| Crystal | Symmetry | Case | Theory | Remark | Result |
|---|---|---|---|---|---|
| tetragonal YMn2Co2 | I4/mmm, no. 139 | under biaxial strain of +0.5% in the (110) plane | r²SCAN | doubtful | density of states within about 0.4 eV of the Fermi level 0.597 states/eV per atom; largest spin moment on one atom 3.453 μB; energy relative to the unstrained cell 0.503 meV/atom; mean in-plane stress, positive in tension 1.045 GPa |
| trigonal MgCd4Zn3S8 | P3m1, no. 156 | - | DD-r²SCANH | - | calculated smallest direct gap 2.799 eV |
| hexagonal BaNi2Si | P63/mmc, no. 194 | - | PBEsol | - | lattice constant a 4.020 Å; lattice constant c 10.97 Å; density 6.116 g/cm³; mean distance to the nearest neighbour 2.529 Å |
| Zr2V2B3 | C2/m | - | PBEsol | - | formation energy -0.32 eV/atom |
| monoclinic Y2ScAlN4 | C2/m, no. 12 | - | HSE06 | - | calculated smallest direct gap 2.347 eV |
| tetragonal KCuC2 | P4/mmm, no. 123 | - | PBEsol | - | electron effective mass 0.53 m_e |
| MgAg2ZrSe4 | I-4 | - | AM05 | - | volume 26.9 Å³/atom |
| trigonal InGa3As3Sb | P3m1, no. 156 | - | SOGGA | - | shear modulus (Hill average) 31.19 GPa; Young's modulus (Hill average) 80.02 GPa; elastic constant C11 104.4 GPa; elastic constant C12 45.03 GPa; elastic constant C13 31.06 GPa; elastic constant C33 130.6 GPa |
| monoclinic Zr2SnSSe5 | Cm, no. 8 | under biaxial strain of -0.8% in the (001) plane | rev-vdW-DF2 | - | volume 25.3 Å³/atom |
| Pt4Au2Se3S3 | P3m1 | - | LAK | doubtful: it includes the strain energy of another functional's geometry | formation energy -0.34 eV/atom |
| Nb4CrMoB4 | P4/m | on the lattice of Nb4CrCuB4 | r²SCAN | - | density of states within about 0.2 eV of the Fermi level 0.317 states/eV per atom; shear modulus (Hill average) 214.7 GPa; Young's modulus (Hill average) 523.0 GPa; elastic constant C11 623.4 GPa; elastic constant C12 145.7 GPa; elastic constant C13 179.5 GPa |
| K2NiF4-type Ca2GeO4 | - | under biaxial strain of +1.5% in the (100) plane | TASK | - | hole mass (harmonic mean over directions) 1.401 m_e; median energy of the optical transitions 11.32 eV |